Computed values

With r2SCAN+rVV10, we obtain for C13H13F2IN2 [P-1] an electron effective mass at 2° from [01−1] of 1.7 m_0 and an electron effective mass at 9° from [011] of 25 m_0.

With r²SCAN, we obtain for HfVFe [Imma] a first-neighbor distance r(V–Fe) of 2.52 angstrom and a first-neighbor distance r(Hf–Fe) of 2.92 angstrom.